Calculated properties

According to r²SCAN with semicore states, a Zn atom (bonded to 4 O at 1.87 to 2.11 Å) in amorphous ternary oxide containing gallium and zinc in a mole ratio of 1 to 5 (defect-free, quenched sample 2) (remark: such values missed their lab check; a learned potential made the glass; the sign means little, as η is near 1) has a quadrupole coupling C_Q of ⁶⁷Zn of -22.9 MHz.